DFT results

| compound | symmetry | method | C33 [GPa] | C44 [GPa] | ν_VRH | longitudinal acoustic velocity (polycrystalline average) [km s⁻¹] | polycrystalline transverse sound velocity [km s⁻¹] | θD from the mean sound velocity [K] |
|---|---|---|---|---|---|---|---|---|
| HfTi2N3 | I4/mmm | DFT-PBEsol | 592.7 | 146.8 | 0.231 | 7.867 | 4.651 | 709.2 |